First-principles data

At the hybrid DFT (HSE06) level, Fe substituting for Ru in Ru2Co in P-3m1 (1 in 18) shows an electronic density of states near the Fermi level (within about 0.4 eV) of 0.530 states/eV per atom, a spin polarization around the Fermi energy of 2.04 % and a maximum local spin moment of 3.481 μB.

At the r2SCAN+rVV10 level, ZnNi2SrF8 in Cmmm shows a heat of formation of -2.77 eV per atom.

According to DFT (r2SCAN), B2NP in Pmc21 has a lattice parameter a of 2.884 Å, a unit-cell parameter b of 5.033 Å and a cell parameter along the c axis of 4.784 Å.

At the PET-OMat-S (machine-learned potential) level, a (110) slab of PdScLiGe in F-43m (4.4 Å thick film) shows a surface formation energy of 1.09 J/m2.

At the DFT (PBEsol) level, Ga3PtLa in I4mm shows a bulk modulus B0 of 100 GPa.

According to vdW-DF-cx, a nanosheet of astatine (At) in Cmce (4L) has a conduction band minimum below the vacuum level of 4.88 eV.

According to DFT (r2SCAN), a (110) slab of ZnRhRuTi in P4mm (4.3 Å thick film) has an average nearest-neighbor distance of 2.499 Å, a film thickness (nucleus to nucleus) of 2.519 Å and a shortest interatomic distance d_min of 2.437 Å.

At the hybrid DFT (HSE06) level, an As_V center in VMgO3 in Cmcm (1 out of 6) (remark: doubtful) shows a calculated largest energy gap near the Fermi level of 1.796 eV.

According to DFT (PBEsol), Hg4Au3AgS4 in P-1 (remark: doubtful) has a unit-cell parameter b of 6.935 Å and a cell parameter along the c axis of 7.200 Å.

At the WC level, a (110) slab of ordered Ba0.5Sr0.25Ca0.25 in P4mm (16.9 Å thick film) shows a surface formation energy of 0.59 J/m2.

At the DFT (r2SCAN) level, P substituting for S in CuBSSe in I212121 (1 in 8) shows a lattice parameter a of 5.019 Å, a unit-cell parameter b of 5.259 Å, a cell parameter along the c axis of 9.362 Å, a ⟨dNN⟩ (dopant site, 2-fold coordination) of 1.956 Å and a volumetric strain based on volume per atom of 0.210 %.

At the LAK level, Pd5YMgAsP in P4mm shows an electronic density of states near the Fermi level (within about 0.4 eV) of 0.274 states/eV per atom.